Simulation summary

r2SCAN+rVV10 gives Ti6BSb2 (No. 189) an enthalpy of formation of -0.6 eV/atom.

r²SCAN predicts that ScPd2Si2 (I4/mmm) has an enthalpy of formation of -0.9 eV/atom.

PET-OMAD-S (machine-learned potential) gives β-SrCN2 an enthalpy of formation of -0.9 eV/atom. Experiment gives SrCN2 (phase not stated) a formation enthalpy of -72.5 kcal/mol, or -0.786 eV/atom (298 K).

r²SCAN predicts that Pb5SSe2Te2 (No. 160) has an enthalpy of formation of -0.6 eV/atom.

r²SCAN predicts that Ta2Ru2RhCo3 (No. 12) has an enthalpy of formation of -0.2 eV/atom.

PET-OMAD-S (machine-learned potential) gives SrCa3Au2Sb2 (No. 115) an enthalpy of formation of -0.9 eV/atom.

MS-B86bl predicts that BaIr2Ni (No. 166) has an enthalpy of formation of -0.1 eV/atom.

HSE gives ZrAgIn (F-43m) an enthalpy of formation of -0.1 eV/atom.

mBEEF predicts that LaYCu2Al6 (No. 38) (remark: doubtful: it includes the strain energy of another functional's geometry) has an enthalpy of formation of -0.5 eV/atom.

GGA-PBEsol predicts that Pb2BiSbSe5 (No. 8) has an enthalpy of formation of -0.4 eV/atom.

r²SCAN predicts that Cd7SeTe6 (No. 160) has an enthalpy of formation of -0.6 eV/atom.

GGA-PBEsol gives Sc2GeS (No. 166) an enthalpy of formation of -1.4 eV/atom.